Calculations on NiOBr (space group P4/nmm) with r2SCAN+U+rVV10 yield a mean Bader charge on nickel atoms of 1.31 e, a mean Bader charge on oxygen atoms of -1.21 e and a mean Bader charge on bromine atoms of -0.10 e.
Calculations on YSc2Ga9 (space group P4/mmm) with DFT-r2SCAN yield an yttrium 4d density of states at the Fermi energy per eV per yttrium atom of 0.43, a scandium 3d density of states at the Fermi energy per eV per scandium atom of 0.55, a gallium 4s density of states at the Fermi energy per eV per gallium atom of 0.12 and a gallium 4p density of states at the Fermi energy per eV per gallium atom of 0.24.